CoAl (space group Pm-3m, cubic), with the lattice vectors of IrAl | revTPSS | density of states N(E) averaged over approximately E_F ± 0.2 eV 0.540 states/eV per atom | average Fermi velocity 3.027 10⁵ m/s | maximum site-projected spin moment 0.183 μ_B
ordered W0.5Mo0.5 (space group Cmmm, orthorhombic), under biaxial strain of -2% in the (001) plane | DFT (PBE) (remark: doubtful: the k-mesh, or the interpolation on it, may be too coarse) | density of states N(E) averaged over approximately E_F ± 0.2 eV 0.569 states/eV per atom
TiSi (space group Cmmm) | DFT (PBEsol) | density of states N(E) averaged over approximately E_F ± 0.2 eV 0.570 states/eV per atom | average Fermi velocity 4.438 10⁵ m/s
La2BiAlO6 (space group P4/mmm) | DFT (PBEsol) (remark: doubtful) | density of states N(E) averaged over approximately E_F ± 0.2 eV 0.300 states/eV per atom
BaSnO2Te (space group P4/mmm, tetragonal) | DFT (PBEsol) (remark: doubtful) | density of states N(E) averaged over approximately E_F ± 0.2 eV 0.257 states/eV per atom
C15 NbCr2, biaxially strained by +2.4% in the (001) plane, cell otherwise fixed | DFT (PBEsol) | density of states N(E) averaged over approximately E_F ± 0.2 eV 1.111 states/eV per atom | ΔE vs. the undeformed cell 24.16 meV per atom | average in-plane normal stress (+ tensile, − compressive) 11.41 GPa
Sn2Si5Ge (space group P3m1), +0.5% uniaxial strain along [11-20] | revTPSS | density of states N(E) averaged over approximately E_F ± 0.2 eV 0.067 states/eV per atom
NaYBi (space group I4/mmm, tetragonal), under biaxial strain of -4.5% in the (001) plane | rSCAN | density of states N(E) averaged over approximately E_F ± 0.2 eV 0.542 states/eV per atom
TiMoTe4 (space group P-6m2), +3% biaxial strain in the (0001) plane | DFT (LDA) | density of states N(E) averaged over approximately E_F ± 0.2 eV 0.349 states/eV per atom
BiVS4 (space group P-6m2) | PBE+D3(BJ) | density of states N(E) averaged over approximately E_F ± 0.2 eV 0.689 states/eV per atom | near-E_F spin polarization -20.61 % | maximum site-projected spin moment 0.796 μ_B
ordered Ta0.25Nb0.75N (space group R-3m, rhombohedral) | r2SCAN+SOC | density of states N(E) averaged over approximately E_F ± 0.2 eV 0.437 states/eV per atom
ZnSn2CuO4 (space group P4mm, tetragonal) | DFT (PBEsol) | density of states N(E) averaged over approximately E_F ± 0.2 eV 0.417 states/eV per atom | maximum site-projected spin moment 0.000 μ_B